Calculated properties

Ca₂ZrSnO₆ in #87 by SevenNet-l3i5 (machine-learned potential) (remark: without LO-TO splitting) → highest optical phonon frequency at Γ 781 1/cm
SrMgSi in #129 by PET-OMAD-S (machine-learned potential) → c44 30.98 GPa, polycrystalline Poisson's ratio ν (Hill average) 0.196, polycrystalline longitudinal sound velocity 5.264 km s⁻¹, polycrystalline transverse sound velocity 3.238 km s⁻¹, Debye characteristic temperature from elastic data 363.4 K
InGa₃N₄ in #6, +1% [010] uniaxial strain by PBE (remark: doubtful) → static dielectric constant 13.1
NaCrO2 in C2/m, -4.5% biaxial strain in the (001) plane by revTPSS → magnetization M 0.00 Bohr magnetons per atom
YAlO₃ (yttrium orthoaluminate) in #140 by MACE-MPA-0 (machine-learned potential) → formation energy from the elements -3.41 eV per atom [experiment: YAlO3 (perovskite, Pnma): formation enthalpy = -1813.4 kJ/mol (298 K)]
Al₅GaAs₄Sb₂ in #1, +2% equibiaxial strain in (100) by LDA → hole conductivity effective mass (directional harmonic mean) 0.135 m0
half-Heusler TaFeSb in #216, +1.5% [110] uniaxial strain by CHGNet 0.3.0 (machine-learned potential) → energy difference ΔE with respect to the unstrained lattice 0.219 meV per atom, uniaxial normal stress (compression negative) 0.307 GPa
CrFeO₃ in #155, +1.5% equibiaxial strain in (112̄0) by PBE → strain perpendicular to the (112̄0) plane -1.343 %